Crystal	Space group	Case	Method	Remark	Vacuum work function [eV]
GeC(11-20) surface	No. 187	4.8 Å slab	r²SCAN	-	4.78
Ni3Pt4Fe(100) surface	No. 139	3.8 Å slab	HSE06	-	5.00
PdYMg	-	(001) surface slab, thickness ≈ 13 Å, indices referred to the ordered cell, La substituted for the outermost Y	r²SCAN	-	2.70
Sr3Pd2Sn3	C2/m	(010) surface, 11.7 Å film	r²SCAN	-	3.64
GaAgV4C2(11-20) surface	No. 187	7.2 Å slab	HSE06	-	3.66
SnAu2BaSb(100) surface	No. 119	7.1 Å slab	PBEsol	-	3.93
PdRu5Zr6(001) surface	No. 71	13.8 Å slab	r²SCAN	-	4.10
SrMg2Ir2	-	(100) film, about 11 Å thick (on the ordered crystal's own axes), with Co for the outermost Ir	PBEsol	-	3.38
BaRhPd2Ga4	R-3m	(11-20) surface, 8.5 Å film	PBEsol	-	3.86
Ni4ZrP2(001) surface	No. 136	7.1 Å slab	r2SCAN+rVV10	-	4.59
LaSrGe4(100) surface	No. 119	6.7 Å slab	PBEsol	-	3.49
Ta2Pd	Fmmm	(110) surface, 13.8 Å film	r2SCAN+SOC	-	4.26
In2ZnPd2(100) surface	No. 127	3.4 Å slab	optPBE-vdW	-	4.42
Nb2Ti2CN3(110) surface	No. 123	6.5 Å slab	PBEsol	-	3.03
IrLi2Si3(10-10) surface	No. 194	4.3 Å slab	r²SCAN	-	4.06
Nb4O5(001) surface	No. 137	4.8 Å slab	BLYP	doubtful	3.47